First-principles data

When Se substituting for S (site 1 of 2) in Sc4S3 (space group Cmmm) (1 in 12) is calculated with HISS, the density of states N(E) averaged over approximately EF ± 0.4 eV is 0.421 states/eV per atom.
We ran DFT (r2SCAN) on a neutral O vacancy (next to 2 Ir and 1 Mo) in MoIr3O8 (space group R-3) (24-atom cell) and found that its density of states N(E) averaged over approximately EF ± 0.4 eV is 0.376 states/eV per atom.
When ZrNi3Zn2 (space group P-3m1) is calculated with r²SCAN+rVV10, the density of states N(E) averaged over approximately EF ± 0.4 eV is 0.615 states/eV per atom.
When a neutral Fe-on-Co antisite in Fe3Co4Pt (space group I4/mmm) (32-atom cell) is calculated with hybrid DFT (HSE06), the density of states N(E) averaged over approximately EF ± 0.4 eV is 0.346 states/eV per atom, the spin polarization P close to the Fermi level is -36.89 %, the total spin moment ms of the cell is 69.94 Bohr magnetons and the largest single-site spin moment (m_max) is 3.419 Bohr magnetons.
When Hf2PtGa2 (space group C2/m) is calculated with optB88-vdW, the density of states N(E) averaged over approximately EF ± 0.4 eV is 0.601 states/eV per atom.
When the Cd_Zr defect in WC-type zirconium monotelluride (1 out of 18) is calculated with hybrid DFT (HSE06), the density of states N(E) averaged over approximately EF ± 0.4 eV is 0.222 states/eV per atom.
When the neutral Y_Ir defect in rhombohedral Y₂VIr₃ (space group R3̄m, No. 166) (24-atom supercell) is calculated with r²SCAN+SOC, the density of states N(E) averaged over approximately EF ± 0.4 eV is 0.599 states/eV per atom.
We ran hybrid DFT (HSE06) on the neutral V_Al defect in trigonal LaYGa₂Al₂ (space group P3̄m1, No. 164) (24-atom supercell) and found that its density of states N(E) averaged over approximately EF ± 0.4 eV is 0.478 states/eV per atom.
We ran AM05 on the neutral Y_Pt defect in orthorhombic YRhPt (space group Imma, No. 74) (36-atom supercell) and found that its density of states N(E) averaged over approximately EF ± 0.4 eV is 0.740 states/eV per atom.
When the neutral Pd_Se defect (site 3 of 3) in monoclinic Ta₂PdSe₆ (space group C2/m, No. 12) (27-atom supercell) is calculated with TM, the density of states N(E) averaged over approximately EF ± 0.4 eV is 0.228 states/eV per atom.
When RuCo4Cu9 (space group P-6m2) is calculated with rVV10, the density of states N(E) averaged over approximately EF ± 0.4 eV is 0.811 states/eV per atom, the spin polarization P close to the Fermi level is -43.05 % and the largest single-site spin moment (m_max) is 1.490 Bohr magnetons.
We ran DFT-PBEsol on Ti2AlC MAX phase (space group P63/mmc) and found that its density of states N(E) averaged over approximately EF ± 0.4 eV is 0.393 states/eV per atom.
When the neutral V_Co defect in tetragonal La₂Co₂GeSi (space group P4mm, No. 99) (24-atom supercell) is calculated with DFT-PBEsol, the density of states N(E) averaged over approximately EF ± 0.4 eV is 0.735 states/eV per atom, the spin polarization P close to the Fermi level is 6.55 %, the total spin moment ms of the cell is 2.064 Bohr magnetons and the largest single-site spin moment (m_max) is 0.567 Bohr magnetons.
When a neutral Ga vacancy (site 1 of 3) in Ca2Pt3CuGa4 (space group P-4m2) (30-atom cell) is calculated with hybrid DFT (HSE06), the density of states N(E) averaged over approximately EF ± 0.4 eV is 0.390 states/eV per atom.
We ran HSE12 on Ca3LaY3Te8 (space group R-3m) and found that its density of states N(E) averaged over approximately EF ± 0.4 eV is 0.280 states/eV per atom.
We ran HISS on a neutral Pd-on-Au antisite in Pd5Au2Cu (space group I4/mmm) (32-atom cell) and found that its density of states N(E) averaged over approximately EF ± 0.4 eV is 0.544 states/eV per atom.
When RbWBr6 (space group R-3m) is calculated with DFT (LDA) (remark: doubtful: a missing or small moment may come from starting with too little spin, or none), the density of states N(E) averaged over approximately EF ± 0.4 eV is 0.843 states/eV per atom.
We ran DFT-PBEsol on the Mg_Ni defect in monoclinic NiAg₂CuO₄ (space group P2/m, No. 10) (1 out of 4) and found that its density of states N(E) averaged over approximately EF ± 0.4 eV is 0.465 states/eV per atom, its spin polarization P close to the Fermi level is -11.64 %, its total spin moment ms of the cell is 4.209 Bohr magnetons and its largest single-site spin moment (m_max) is 0.569 Bohr magnetons.
We ran hybrid DFT (HSE06) on Pd2Zn3 (space group R-3m) (remark: doubtful) and found that its density of states N(E) averaged over approximately EF ± 0.4 eV is 0.180 states/eV per atom.
When the neutral V_Al defect in hexagonal Y₃MnAl₃Ge₂ (space group P6̄2m, No. 189) (27-atom supercell) is calculated with HSE12s (remark: not the ground state), the density of states N(E) averaged over approximately EF ± 0.4 eV is 0.358 states/eV per atom, the spin polarization P close to the Fermi level is -3.90 %, the total spin moment ms of the cell is 10.69 Bohr magnetons and the largest single-site spin moment (m_max) is 4.280 Bohr magnetons.
When cubic V₆CoRh (space group Pm3̄, No. 200) is calculated with DFT-PBEsol, the density of states N(E) averaged over approximately EF ± 0.4 eV is 1.006 states/eV per atom, the VRH shear modulus G is 115.4 GPa, the Young's modulus (Voigt–Reuss–Hill average) is 297.2 GPa, the elastic constant C11 is 435.6 GPa, the elastic constant C12 is 131.7 GPa and the elastic constant C44 is 95.92 GPa.
We ran WC on the Al_Zn defect (next to 4 Au and 4 Rh) in orthorhombic Rh₃AuZn₄ (space group Pmmm, No. 47) (1 out of 16) and found that its density of states N(E) averaged over approximately EF ± 0.4 eV is 0.324 states/eV per atom.
We ran hybrid DFT (HSE06) on a neutral Nb-on-Ti antisite (site 2 of 2) in Ti4NbMo3C4 (space group R3m) (24-atom cell) and found that its density of states N(E) averaged over approximately EF ± 0.4 eV is 0.536 states/eV per atom.
When the Ga_Al defect (site 2 of 2) in monoclinic Al₂B₃As₃Sb₂ (space group C2, No. 5) (1 out of 10) is calculated with hybrid DFT (HSE06), the density of states N(E) averaged over approximately EF ± 0.4 eV is 0.028 states/eV per atom.
We ran DFT (r2SCAN) on tetragonal MnPt₁₄Pd (space group P4/mmm, No. 123) and found that its density of states N(E) averaged over approximately EF ± 0.4 eV is 1.252 states/eV per atom, its spin polarization P close to the Fermi level is 2.46 % and its largest single-site spin moment (m_max) is 4.169 Bohr magnetons.
We ran MVS on the Hf_Y defect in tetragonal MgY₂Sn₉ (space group P4/mmm, No. 123) (1 out of 4) and found that its density of states N(E) averaged over approximately EF ± 0.4 eV is 0.427 states/eV per atom.
When the Zr_Cr defect in C15 TaCr₂ (1 out of 16) is calculated with DFT (LDA), the density of states N(E) averaged over approximately EF ± 0.4 eV is 1.001 states/eV per atom.
We ran hybrid DFT (HSE06) on Rh3InGaS2 (space group R-3m) and found that its density of states N(E) averaged over approximately EF ± 0.4 eV is 0.285 states/eV per atom, its VRH shear modulus G is 54.28 GPa, its Young's modulus (Voigt–Reuss–Hill average) is 141.8 GPa, its elastic constant C11 is 225.6 GPa, its elastic constant C12 is 79.61 GPa and its elastic constant C13 is 71.84 GPa.
When the Cl_Se defect (site 1 of 2) in rhombohedral Y₈C₃NSe₄ (space group R3̄m, No. 166) (1 out of 8) is calculated with hybrid DFT (HSE06), the density of states N(E) averaged over approximately EF ± 0.4 eV is 0.186 states/eV per atom.
When monoclinic Sc₄As₂SbSe (space group P2/m, No. 10) is calculated with v2-sregTM, the density of states N(E) averaged over approximately EF ± 0.4 eV is 0.327 states/eV per atom.
When the Co_Ir defect in hexagonal BaIr₂In₉ (space group P6/mmm, No. 191) (1 out of 4) is calculated with DFT (r2SCAN), the density of states N(E) averaged over approximately EF ± 0.4 eV is 0.233 states/eV per atom.
When the Se_P defect in rhombohedral Sc₈P₃S₄O (space group R3̄m, No. 166) (1 out of 6) is calculated with rev-vdW-DF2, the density of states N(E) averaged over approximately EF ± 0.4 eV is 0.434 states/eV per atom.